At the r2SCAN level, Sn substituting for Bi in NaBi2 (Fd-3m) (1 in 16) (remark: doubtful) shows a substitution energy of 0.4 eV.
According to LDA, fluorine-site chlorine (7-fold site) in SrAg6F8 (R-3) (1 out of 24) (remark: doubtful: it includes the strain energy of another functional's geometry) has a substitution energy of 1.2 eV.
According to BEEF-vdW, Sn substituting for Ge (12-fold site) in Ta8Ge5 (R-3m) (1 in 10) (remark: doubtful: it includes the strain energy of another functional's geometry) has a substitution energy of 1.2 eV.
At the LDA level, vanadium-site zirconium in vanadium disilicide (P3212) (1 out of 9) (remark: doubtful: it includes the strain energy of another functional's geometry) shows a substitution energy of 0.6 eV.
According to PBEsol, Ti substituting for Zr in HfZrMoZn (P4mm) (1 in 8) has a substitution energy of 0.1 eV.
According to HSE06+D3(BJ), oxygen-site selenium (site 2 of 4) in BiIO4 (Pca21) (1 out of 16) (remark: doubtful: it includes the strain energy of another functional's geometry) has a substitution energy of 2.9 eV.
At the BLYP+D3 level, antimony-site sulfur (site 1 of 2) in In7P2As2Sb3 (I-4m2) (1 out of 6) (remark: doubtful: it includes the strain energy of another functional's geometry) shows a substitution energy of -0.5 eV.
At the r²SCAN+SOC level, indium-site cadmium (site 1 of 3) in In3Ga3P2Sb4 (Cm) (1 out of 9) (remark: doubtful: it includes the strain energy of another functional's geometry) shows a substitution energy of 0.5 eV.
According to vdW-DF-C09, germanium-site chlorine in pyrite-type GeN2 (Pa-3) (1 out of 8) (remark: doubtful: it includes the strain energy of another functional's geometry) has a substitution energy of 6.3 eV.
According to HSE06, copper-site silver (next to 8 Cu) in Pd3Cu4 (R-3) (1 out of 16) (remark: doubtful: it includes the strain energy of another functional's geometry) has a substitution energy of 0.0 eV.
According to PET-OMat-S+D3(BJ) (machine-learned potential), iodine-site bromine (5-fold site) in KSnFI2 (P21/m) (1 out of 12) has a substitution energy of -0.4 eV.
At the SOGGA level, Hf substituting for Sc in CaMgScIn (F-43m) (1 in 8) (remark: doubtful: it includes the strain energy of another functional's geometry) shows a substitution energy of 1.1 eV.